| Crystal | Space group | Case | Theory | Result |
|---|---|---|---|---|
| monoclinic ZrO2 | P21/c | Li on Zr's site | r2SCAN | Bader charge of the Li atom (defect charge +1) 0.90 e; Bader charge of the Li atom (defect charge 0) 0.91 e; Bader charge of the Li atom (defect charge -1) 0.91 e; Bader charge of the Li atom (defect charge -3) 0.92 e |
| (100)-oriented LiF surface | - | top Li atom (originally bonded to 5 F) carrying 1 hfac (the surface has 1 F fewer), surface area of 1.18 nm² per cell | r2SCAN+rVV10 | Bader charge of the Li atom 0.92 e; total Bader charge of the ligands -0.95 e; outward displacement of the Li atom 0.37 Å; length of the Li atom's shortest bond to the surface 1.93 Å; number of the Li atom's remaining bonds to the surface 4 |